Q: What does GW (G0W0 from HSE06) give for B$_{3}$Ca$_{4}$LaO$_{10}$ in No. 8?
A: The calculated lowest direct bandgap is 6.900 eV.